DFT results

| Compound | Case | Theory | Remark | log10 of the site-normalized net reaction rate in s⁻¹ at 250 °C, with competing channels neglected | log10 of the site-normalized net reaction rate in s⁻¹ at 400 °C, with competing channels neglected | log10 of the site-normalized net reaction rate in s⁻¹ at 550 °C, with competing channels neglected |
|---|---|---|---|---|---|---|
| bare tungsten(110) | reaction MoO2Cl2 → MoO2Cl* + Cl* at a full inhibitor layer of 3-hexyne (bound by hexyne → C6H9* + ½ H2; 3.4 per nm²), less one molecule per cell,, surface cell area 1.48 nm², p = 10 Pa | transition-state theory on rev-vdW-DF2//r2SCAN+rVV10 | not checked against measurements; an unconfirmed saddle; the product can fall back, so it assumes a further step that takes 1 s; with estimated vibrations | 2.5 | 2.0 | 1.6 |